Simulation summary

the MnPt3Cu (001) surface [Cmcm, orthorhombic] (thickness t = 3.9 Å) was studied in HSE12s (remark: not the ground state), where its DOS within ~0.2 eV of EF equals 0.432 states/eV per atom, its DOS spin polarization near EF equals -7.15 % and its maximum local spin moment equals 4.615 μB.

the SrRuIrGa2 (100) surface [I-4m2, tetragonal] (thickness t = 12.7 Å) was studied in r²SCAN, where its DOS within ~0.2 eV of EF equals 0.616 states/eV per atom.